First-principles data

Calculations on tetragonal Y4MnFeZn2C2 in I4/mmm, #139 with DFT-r2SCAN (remark: doubtful: the cell and its end members may not have kept one structure) yield an Y2FeZnC–Y2MnZnC mixing energy (P4/mmm endmembers as reference) of -3.170 meV per atom.